{"compound": "diamond cubic Si", "space_group": "Fd-3m", "system": "interstitial Na, charge +1", "method": "HSE06", "remark": "its small supercell probably lowers the symmetry", "Na-Si bond length (4 nearest Si atoms) [Å]": 2.49, "radial force constant kr between Na and each of its 4 nearest Si neighbours [eV/Å²]": 4.7, "Na–Si distance (5th to 10th nearest Si atoms) [Å]": 2.77, "bond-stretching force constant k between Na and its 5th through 10th closest Si atoms [eV/Å²]": 2.2}
{"compound": "β-silicon carbide", "system": "sodium-on-carbon substitution (Na_C), q = +3, Na displaced from the lattice site after relaxation", "method": "HSE06", "remark": "from a small supercell, whose images affect the defect strongly", "interatomic distance from Na to each of its 3 nearest Si among the neighbours of Na and of its original site [Å]": 2.33, "interatomic distance from Na to each of its 3 nearest C among the neighbours of Na and of its original site [Å]": 2.34, "interatomic distance between Na and the 4th nearest of the silicon atoms neighboring it or its starting position [Å]": 2.89}